Simulation summary

## substitutional C on the O site in the TiN(001)/m-HfO₂(010)/TiN(001) metal–insulator–metal stack, 2.2 Å from the outermost electrode layer at interface 1, site with 3 Hf + 1 Ti nearest neighbours, areal density 9.4×10¹³ cm⁻²
LAK results
remark: one site in one model; includes another atom's leaving its site
change in the electrode's Bader electron count caused by the defect: -0.81
Bader charge on C: -1.90 e

## La_Zr defect in an MIM stack of orthorhombic Hf₀.₅Zr₀.₅O₂ between TiN(111) electrodes with an excess of 5.6 O/nm², z = 2.9 Å from the electrode's outer plane, interface 2, 6 O coordination, 6.3×10¹³ cm⁻²
PBEsol results
remark: one site in one model
change in the electrode's Bader electron count caused by the defect: -0.34
Bader charge on La: 2.04 e